Simulation summary

Calculations on Ni_Mg in Mg₃V₂O₈ (space group R3̄m, #166) (growth conditions most conducive to defect formation) with r2SCAN with HSE06 band edges yield a formation energy with Fermi level in mid gap of 0.08 eV.

With r2SCAN with HSE06 band edges, we obtain for interstitial In in In3GaO6 (space group R-3) (in the growth that favours it most) (remark: further charges may be stable) a formation energy with Fermi level in mid gap of -0.51 eV.

Calculations on Cl on O's site in AlV3O9 (space group C2/c) (site 8f at 0.17 0.04 0.85, in the growth that favours it most) with r2SCAN with HSE06 band edges (remark: further charges may be stable) yield a formation energy with Fermi level in mid gap of 0.53 eV.

With r2SCAN with HSE06 band edges, we obtain for Cl_O in Ba₄Zr₃O₁₀ (space group I4/mmm, #139) (Wyck. 4e, frac. coords 0 0 0.21, defect's lowest-energy growth limit) (remark: further charges may be stable) a formation energy with Fermi level in mid gap of -0.35 eV.

Calculations on W_As in PbAs₂O₆ (space group P3̄1m, #162) (growth conditions most conducive to defect formation) with r2SCAN with HSE06 band edges yield a formation energy with Fermi level in mid gap of 1.15 eV.

Calculations on Srᵢ in brownmillerite-type Sr₂In₂O₅ (growth conditions most conducive to defect formation) with r2SCAN with HSE06 band edges (remark: further charges may be stable) yield a formation energy with Fermi level in mid gap of 0.95 eV.

With r2SCAN with HSE06 band edges, we obtain for Nb_Hf in ordered Sr₀.₇₅Ca₀.₂₅HfO₃ (space group Pm, #6) (Wyckoff position 2c at (0.49, 0.25, 0.97), growth conditions giving the defect its lowest formation energy) (remark: further charges may be stable) a formation energy with Fermi level in mid gap of -0.93 eV.

Calculations on O_N in La₃BO₃N₂ (space group Pnma, #62) (Wyckoff position 4c at (0.23, 0.25, 0.53), growth conditions giving the defect its lowest formation energy) with r2SCAN with HSE06 band edges (remark: further charges may be stable) yield a formation energy with Fermi level in mid gap of -0.78 eV.